With r2SCAN meta-GGA, we obtain for tetragonal LaY<sub>2</sub>Au<sub>3</sub> in P4/mmm a permittivity at 633 nm (ε1) of -4.2 and a permittivity at 633 nm (ε2) of 10. With r2SCAN meta-GGA, we obtain for tetragonal La<sub>2</sub>Ni<sub>3</sub>PdSi<sub>4</sub> in P-4m2 a mean interband ε2 from 800 to 2500 nm of 28. With r2SCAN meta-GGA, we obtain for LaAu4Al8Si in I4/mmm an absorption of a small sphere in water (400 to 700 nm) of 14 μm²/μm³ and an absorption of a small sphere in water (700 to 1350 nm) of 8.3 μm²/μm³. With r2SCAN meta-GGA, we obtain for V5GaSn2 in I4/mcm an electrons per atom (filled shells, V 3d) of 4.0, a band centre from the valence band top (filled shells, V 3d) of -1.47 eV, an electrons per atom (filled shells, Ga 4s) of 1.1, a band centre from the valence band top (filled shells, Ga 4s) of -7.21 eV, an electrons per atom (filled shells, Ga 4p) of 2.6 and a band centre from the valence band top (filled shells, Ga 4p) of -3.32 eV. With r2SCAN meta-GGA, we obtain for orthorhombic Sr<sub>2</sub>Pd<sub>5</sub>In<sub>3</sub> in Ibam an electrons per atom (filled shells, Pd 4d) of 9.5, a band centre from the Fermi level (filled shells, Pd 4d) of -2.81 eV, an electrons per atom (filled shells, In 5s) of 1.3, a band centre from the Fermi level (filled shells, In 5s) of -5.77 eV, an electrons per atom (filled shells, In 5p) of 2.2 and a band centre from the Fermi level (filled shells, In 5p) of -2.61 eV. Calculations on orthorhombic ScCmO<sub>3</sub> in Pnma with r2SCAN meta-GGA yield an electron density of states mass of 2.9 m_e, an effective density of conduction states at 300 K of 1.3e+20 per cm³, a distance to the next conduction band of its spin of 0.15 eV, a hole mass of 6.8 m_e, a hole density of states mass of 15 m_e and an effective density of valence states at 300 K of 1.4e+21 per cm³. With r2SCAN+U+rVV10, we obtain for triclinic CsKCo<sub>2</sub>Cl<sub>8</sub> in P-1 an electron density of states mass of 13 m_e, an effective density of conduction states at 300 K of 1.2e+21 per cm³, a distance to the next conduction band of its spin of 0.00 eV, a hole mass of 7.9 m_e, a hole density of states mass of 8.6 m_e and an effective density of valence states at 300 K of 6.3e+20 per cm³. Calculations on orthorhombic C<sub>11</sub>H<sub>21</sub>AuCl<sub>4</sub>N<sub>2</sub> in Cmc2<sub>1</sub> with r2SCAN+rVV10 yield a distance to the next valence band of 0.00 eV. With r2SCAN meta-GGA, we obtain for trigonal Ta<sub>3</sub>VC<sub>2</sub>As<sub>2</sub> in P3m1 a formation energy of -0.65 eV/atom. With r2SCAN shifted to the HSE06 gap + SOC, we obtain for Na2Mg2BiAs in P4mm a refractive index at 589 nm (across c) of 3.59 and a refractive index at 589 nm (along c) of 3.41. With r2SCAN+rVV10, we obtain for monoclinic Cs<sub>5</sub>KI<sub>6</sub> in C2/m an electrons per atom (filled shells, Cs 5p) of 6.0, a band centre from the valence band top (filled shells, Cs 5p) of -6.84 eV, an electrons per atom (filled shells, K 3p) of 6.0, a band centre from the valence band top (filled shells, K 3p) of -12.34 eV, an electrons per atom (filled shells, I 5p) of 5.8 and a band centre from the valence band top (filled shells, I 5p) of -0.37 eV. Calculations on rhombohedral Rb<sub>2</sub>Pa<sub>3</sub>UO<sub>12</sub> in R-3m with r2SCAN meta-GGA yield a formation energy of -3.24 eV/atom. Calculations on half-Heusler ZrCoSn with r2SCAN meta-GGA yield a sizes of spin moments (with spin-orbit coupling, Co) of 1.21 μB. With r2SCAN meta-GGA, we obtain for Pd6AgAu2 in C2/m a nearest neighbours (Pd–Pd) of 2.78 Å, a nearest neighbours (Pd–Au) of 2.80 Å and a nearest neighbours (Pd–Ag) of 2.81 Å. Calculations on monoclinic CeOBr<sub>2</sub> in P2<sub>1</sub>/m with r2SCAN+rVV10 shifted to the HSE06 gap yield a refractive index at long wavelengths of 2.40, an electronic permittivity of 5.75, a refractive index at 589 nm of 3.01, a birefringence at long wavelengths of 0.198, a birefringence at 589 nm of 0.342 and an onset of direct absorption at 1 per μm of 2.24 eV. Calculations on LuInO3 in P63cm with r2SCAN meta-GGA yield a distance to the next valence band of 0.00 eV.